Computed values

Compound, Space group, Case, Functional, Electron work function [eV], observed
Al₂GaPd₅(114) surface, I4/mmm, -, r2SCAN meta-GGA, 4.75, -
Al₂NiGd(010) surface, Cmcm, -, r2SCAN meta-GGA, 2.72, -
Cr₃B₄(114) surface, Immm, -, r2SCAN meta-GGA, 4.60, Cr3B4 (Immm): work function = 3.1 eV (thermionic emission)
Hf2CoIn, C2/m, "(10-1) surface, no spin", r²SCAN+rVV10, 4.12, -
Ni₃Ge₄(20-1) surface, C2/m, spin polarization neglected, r2SCAN meta-GGA, 4.50, -
ZnSrGe₂(131) surface, Cmcm, -, r2SCAN meta-GGA, 3.62, -
SrPd5Sn3, Cmcm, (130) surface, RPBE, 3.88, -
PtMgSr(101) surface, Pnma, -, r2SCAN meta-GGA, 2.60, -
Al₄Ag₄Sc₃(114) surface, Immm, -, r2SCAN meta-GGA, 3.98, -
η-Ta₂N₃(013) surface, -, -, DFT (PBEsol), 4.39, -
B2 nickel monosilicide(110) surface, Pm-3m, spin polarization neglected, r2SCAN meta-GGA, 4.75, NiSi (Pnma): work function = 4.84 eV
YPd2Si2, I4/mmm, (102) surface, r²SCAN+rVV10, 4.00, -
SnCu₅La(010) surface, Pnma, -, r2SCAN meta-GGA, 3.75, -
NiMn₃Hf₂(10-17) surface, R-3m, -, r2SCAN meta-GGA, 3.70, -
AgSn2Se3, C2/m, (131) surface, r²SCAN+rVV10, 4.62, -
SnIr₂Sb(11-20) surface, P-6m2, -, r²SCAN+rVV10, 4.80, -
Ca3Ni2Ga9, Immm, "(011) surface, no spin", r2SCAN meta-GGA, 4.05, -
Nb₅Ge₃C(0001) surface, P6₃/mcm, -, r2SCAN meta-GGA, 3.70, -
Ta3Rh, Pm-3n, (210) surface, r2SCAN meta-GGA, 4.24, -
V6MnGa, R-3m, (11-20) surface, r2SCAN meta-GGA, 4.58, -
Pt2Mo-type Ni₂Mo(110) surface, -, spin polarization neglected, r2SCAN meta-GGA, 4.95, -
PtLaSi(201) surface, P2₁3, -, r2SCAN meta-GGA, 3.47, -
Cu7Au, P4/mmm, (112) surface, r²SCAN+rVV10, 4.95, -
Pt₉Tb₂Ge₃(31-1) surface, C2/c, -, r2SCAN meta-GGA, 4.33, -
AlPt₂Pa(10-13) surface, P6₃/mmc, -, r2SCAN meta-GGA, 3.73, -
Pt₃Fe₅(110) surface, Cmmm, -, r2SCAN meta-GGA, 4.54, -
Hf4ON, P21/c, (100) surface, r²SCAN+rVV10, 3.80, -
thorium digermanide(021) surface, Cmcm, -, r2SCAN meta-GGA, 4.23, -
La₄N₃(0001) surface, R-3m, -, rev-vdW-DF2, 3.67, -
NbZrSb(112) surface, Pnma, -, r2SCAN meta-GGA, 3.94, -
Ga₂Ni₂Ge(10-10) surface, P-3m1, spin polarization neglected, DFT (PBEsol), 4.69, -
Pt₄Lu₃(3-2-12) surface, R-3, -, r2SCAN meta-GGA, 3.82, -